Computed values

[TASK] H-decorated V_Ga near the As-terminated interface of Al2O3 on In0.5Ga0.5As(001), 5.4 Å beneath the top (001) surface of In0.5Ga0.5As, As-terminated, in contact with Al2O3, interface 1 (remark: one site in one model; shallow levels aren't counted; includes a wider rearrangement of the stack): stable charge with the Fermi level at the VBM of In0.5Ga0.5As = 1 e, stable charge with the Fermi level at the CBM of In0.5Ga0.5As = -2 e